Calculated properties

ZnTe (F-43m), cleavage on the (111) plane, cut between atomic planes 2.65 Å apart, with Zn outermost on one side and Te on the other; r2SCAN (remark: may depend on the slab's thickness); largest atomic magnetic moment (rigidly separated, far apart): 0.11 μB
I adsorbed on clean W(110), coverage 10.6 nm⁻², reaction 1/2 I2(g) → I(surface), 0.85 nm² cell; RPBE//r2SCAN+rVV10 (remark: r2SCAN+rVV10 missed its lab check; a rebuilt layer, which a real surface needn't reach); mean reaction energy (from zero up to this coverage): -0.72 eV; mean reaction energy (from 7.1 per nm² up to this coverage): 0.75 eV
m-hafnium(IV) oxide, Ti$_{Hf}$-Ba$_{Hf}$ complex, charge -1, spin 1/2, about C1 symmetry, nucleus: O with 1 O at 2.04 Å and 3 Hf at 2.11 to 2.23 Å, with the most spin; PBEsol on HSE06 geometries (remark: this charge is never the stable one); isotropic ¹⁷O hyperfine coupling a: -50.2 MHz; axial ¹⁷O hyperfine coupling b (A∥ = a + 2b): -82.2 MHz; quadrupole coupling eQVzz/h of ¹⁷O: -6.74 MHz; net spin on the atom (in its Voronoi cell): 0.511 electrons
bimolecular gas-phase exchange WH$_{3}$(O)F + SiH$_{4}$ → WH$_{4}$(O) + SiH$_{3}$F; CCSD(T)//ωB97X-D3(BJ) (ωB97X-V for some structures) (remark: not checked against measurements; the saddle lies below the separated products; its basis overbinds saddles with such heavy atoms, so the barrier is probably too low); activation enthalpy at 298 K (from separated reactants, singlet path): 51.1 kJ/mol
clausthalite (lead monoselenide), Mg$_{Pb}$, in the growth that favours it most, with chemical potentials relative to the elements of -1.61 eV for Mg and 0 eV for Pb; r2SCAN+rVV10 with HSE06 band edges (remark: not checked against measurements); formation energy with Fermi level at valence band top (charge 0): 0.41 eV; formation energy with Fermi level in mid gap: 0.41 eV
Si–O bond cleavage in Si(OSiH$_{3}$)$_{3}$-OSiH$_{3}$ (a cluster model of SiO$_{2}$) by H$_{2}$F$_{3}$⁻ in aqueous solution, 3 further explicit waters, etchant at 1 mol/L, associative path; r2SCAN-D4/SMD//B3LYP-D4 (remark: this method missed its lab check); Gibbs energy barrier at 25 °C (largest rise from the reactants or any minimum reached first): 51.7 kJ/mol; log10 of the Eyring rate per bond in s⁻¹ (25 °C, 1 mol/L of etchant): 3.7
W2C (P-31m), dissolved Os, rich limits set by the pure elements or spontaneous vacancies, ignoring other compounds; optB86b-vdW on r2SCAN geometries (remark: the same calculation in r2SCAN missed its lab check); equilibrium activation energy of diffusion by W vacancies, from its most stable site (W-rich): 4.13 eV; equilibrium activation energy of diffusion by W vacancies, from its most stable site (C-rich): 4.05 eV
interstitial H in a non-crystalline In-Hf-Zn mixed oxide (In:Hf:Zn = 3:1:2 by moles of metal), 145-atom sample no. 5; HSE06 (relaxed in HSE06) + transition-state theory with r2SCAN prefactors (remark: a learned potential made the glass; the activation energy is too high, to judge by measurements on In-Ga-Zn oxides); log10 of the defect's diffusivity in cm²/s (at 100 °C, Fermi level at the conduction band minimum, with trapping at charge -1): -18.3; log10 of the defect's diffusivity in cm²/s (at 200 °C, Fermi level at the conduction band minimum, with trapping at charge -1): -14.8; log10 of the defect's diffusivity in cm²/s (at 300 °C, Fermi level at the conduction band minimum, with trapping at charge -1): -12.6; log10 of the defect's diffusivity in cm²/s (at 400 °C, Fermi level at the conduction band minimum, with trapping at charge -1): -11.0
indium monophosphide (InP), Si$_{In}$-Mg$_{In}$ complex, charge 0, Cs symmetry, local vibrational mode: the 3rd highest of 12 found about its light atoms; r2SCAN (remark: further local modes may be missing); share of the mode's kinetic energy (on the defect's Si): 0.58; share of the mode's kinetic energy (on a P 2.32 Å from the defect's Si, the higher in share of 2 such): 0.19; share of the mode's kinetic energy (on a P 2.32 Å from the defect's Si, the lower in share of 2 such): 0.18; angle of the motion from a ⟨110⟩ direction (for the defect's Si): 2 degrees
hafnium(III) nitride (HfN) (#225), Pd substituting for Hf at the cation-centred (111) coherent twin boundary; RPBE on r2SCAN geometries (remark: not checked against measurements; the reference site may not be converged; a lower structure may be missing); segregation energy (on the site nearest the fault plane, negative if bound): 0.307 eV; segregation energy (on the lowest site near the fault, negative if bound): 0.217 eV
hydroxylated (001) surface of anatase TiO$_{2}$ with 4.7 terminal OH groups per nm², C atom (bonded to H and 2 C) of intact adsorbed acetylacetone (enol), coverage 0.78 per nm²; r2SCAN on r2SCAN+rVV10 geometries (remark: the real surface's full reconstruction is left out); Bader charge of C (ground state): 0.13 e; Bader charge of C (with the core hole, counting its charge): -1.25 e; adsorbate's gain of Bader electrons with the core hole (which overstates the charge transfer): 0.11
GaF$_{3}$(01$\bar{1}$2) at its fivefold site, ligand transfer F* + HI → I* + HF, which hands I to a top Ga atom (originally bonded to 5 F), 2.01 nm² cell; r2SCAN+rVV10 (remark: not checked against measurements); adsorption energy before reaction (negative if bound): -0.99 eV; reaction energy (from the separated reactants to the adsorbed products, before desorption): -0.23 eV; reaction energy (from the separated reactants to the separated products, in the surface's lowest form found): -0.36 eV
Ru2Al3 (I4/mmm), Rh migration by the vacancy mechanism, on Ru's site, paired with a vacancy of Ru; r2SCAN; Bader charge of Rh (in the lowest state): -2.89 e; magnetic moment of Rh (in the lowest state): 0 μB; relaxation volume (in the lowest state): -1.6 Å³; shortest Rh-Al distance (in the lowest state): 2.50 Å; shortest Rh-Ru distance (in the lowest state): 2.99 Å
reaction Mo(N(CH3)2)4* → Mo(CH3NCH2)(N(CH3)2)3* + H* on Si-terminated tetragonal MoSi2(112) precovered with 4.8 H per nm², 1.65 nm² cell; rev-vdW-DF2 (remark: this method missed its lab check on clean surfaces' barriers; the surface itself rearranges; any barrier to entering the layer is left out); energy of the transition state relative to the gas-phase reactant: -2.24 eV
bixbyite In2O3 (Ia-3), Pt on In's site, S6-symmetric In site, charge +2, 1 unpaired electron, no free-carrier scattering, 1e20 defects/cm³; HSE06 (partly with r2SCAN force constants) + T-matrix and Boltzmann transport (remark: the same calculation in r2SCAN missed its lab check on dopants that give free carriers; leaves out scattering by the defect's spin or reorientation); mean phonon-defect scattering rate from the mass change alone (0.5 THz): 0.0074 ns⁻¹; mean phonon-defect scattering rate from the mass change alone (1 THz): 0.13 ns⁻¹; mean phonon-defect scattering rate from the mass change alone (1.5 THz): 0.87 ns⁻¹; mean phonon-defect scattering rate from the mass change alone (2 THz): 4.8 ns⁻¹; mean phonon-defect scattering rate from the mass change alone (3 THz): 36 ns⁻¹; mean phonon-defect scattering rate from the mass change alone (4 THz): 26 ns⁻¹
product complex of the gas-phase ligand exchange Mo(N(CH3)2)4 + AlH3 → MoH(N(CH3)2)3 + AlH2(N(CH3)2), singlet; ωB97X-D3(BJ); Mo-N distance (bond that the reaction breaks): 2.30 Å; Mo-N Mayer bond order (bond that the reaction breaks): 0.40; Al-H distance (bond that the reaction breaks): 4.01 Å; Al-H Mayer bond order (bond that the reaction breaks): 0.00; Mo-H distance (bond that the reaction forms): 1.70 Å; Mo-H Mayer bond order (bond that the reaction forms): 0.90
MgZnO$_{2}$, Pmc2₁ phase, with 6.25% of Mg replaced by Nb (1.3 × 10^21 cm^-3), ordered alloy, periodic array of neutral dopants, at the undoped r2SCAN lattice, no spin-orbit coupling; TASK on r2SCAN geometries (remark: not checked against measurements); band velocity relative to the undoped band's (corrected for the array's band folding, at the Fermi surface): 0.98; spectral weight kept by the unfolded band (at the Fermi surface): 94 %; share of the band on Nb (at the Fermi surface): 3.8 %; share of the band on the replaced atom before doping (at the Fermi surface): 0.5 %
amorphous Si$_{2}$N$_{2}$O surface bearing 1.7 NH$_{2}$ groups, 3.4 OH groups and 3.4 NH groups per square nanometer, etch step (*NH)2(*O)SiF + HF(g) → (*NH)(*O)SiF2 + *NH2 (HF breaking the Si-N back bond), at the Si that starts bonded to F at 1.59, O at 1.64, N at 1.69 and N at 1.71 Å, whose 1.71 Å bond breaks, 1.18 nm² cell; r2SCAN+rVV10 (remark: one patch of a glass that a learned potential made; one site of one small amorphous model; the surface is metastable, as it has a lower form); zero-point correction to the activation barrier (from the adsorbed state): 0.02 eV; zero-point correction to the adsorption energy before reaction: 0.05 eV
amorphous HfO2 on amorphous Al2O3, O atom (bonded to 4 Hf at 2.11 to 2.53 Å; 4.5 Å from the defect's centre; 3.4 Å into the amorphous HfO2 from the other interface) at an O vacancy (charge +2; 4.1 Å into the amorphous HfO2 from the interface) in a stack; HSE06 ΔSCF (remark: atoms' shifts narrowly missed their lab check; one small model of the interface); core-level O 1s binding-energy shift (relative to the mean line inside the amorphous HfO2 without the defect): 0.02 eV
gas-phase dissociation VCl3(OSiMe3)⁺ → VCl2(OSiMe3)⁺ + Cl; ωB97M-V//ωB97X-D3(BJ) (remark: not checked against measurements); dissociation energy at 0 K: 2.88 eV
Mn substituting for Al at the Σ3 (111)[1$\bar{1}$0] symmetric tilt grain boundary in RuAl with the CsCl structure, one solute atom per 0.62 nm²; RPBE (remark: not checked against measurements; the fracture surfaces are metastable); Rice-Wang change in the work of separation per solute atom (negative if embrittling) (solute at its most stable site on either fracture surface): -0.17 eV
α-Al$_{2}$O$_{3}$(0001) (hydroxylated, bridging OH: 15.3 nm⁻²), band of the C-C stretch of CH2 bonded to C and Ru (mixed with the C-C stretch of CH3 bonded to C; the lower in wavenumber of 2 such; one mode per cell) at the reacting site after the step Ru(dmbd)(CO)3 → Ru(dmbd)(CO)2* + CO (dmbd = 2,3-dimethylbutadiene), 1.4 nm² cell; rev-vdW-DF2 (remark: not checked against measurements; the product may have lower forms); infrared intensity (per cell, field normal to the surface): 3.7 km/mol
O transfer to the surface (MoO$_{2}$Br$_{2}$* → MoOBr$_{2}$* + O*) on the Si-terminated Mo$_{3}$Si(110) slab with a preadsorbed I layer of 5.9 atoms nm⁻², 1.35 nm² cell; RPBE//rev-vdW-DF2 (remark: the layer rearranges into a higher form than its reference, and a lower one may exist); energy of the transition state relative to the gas-phase reactant: 2.18 eV; energy of the transition state less that on the clean surface, both relative to the gas: 2.80 eV
clean Ni(111), etch step CHF3(g) → CHF2 (on 1 Ni) + F (on 3 Ni) (CHF3 breaking its C-F bond), 0.83 nm² cell; transition-state theory on rev-vdW-DF2//r2SCAN+rVV10 (remark: not checked against measurements); log10 of the rate of crossing the barrier in s⁻¹ (from the gas at 1 Torr, per free site, 25 °C): -20.6; log10 of the rate of crossing the barrier in s⁻¹ (from the gas at 1 Torr, per free site, 250 °C): -10.2; log10 of the rate of crossing the barrier in s⁻¹ (from the gas at 1 Torr, per free site, 600 °C): -4.5; log10 of the rate constant of crossing the barrier in s⁻¹ (from the adsorbed state, 25 °C): -12.1